Task: estimate the r²SCAN result for ZrHg2GeTe (P4/nmm).
Answer: compression modulus 36 GPa

Task: estimate the r²SCAN result for Ba3 Mg1 O8 Si2 (#164).
Answer: magnetic moment 0.00 Bohr magnetons per atom

Q: What does r²SCAN give for Na5 O8 Ti3 (#22)?
A: The ΔE_f is -2.63 eV/atom.

Q: What does r²SCAN+U+rVV10 give for Sr4FeO5 (Pmmm)?
A: The ΔE_f is -2.76 eV/atom.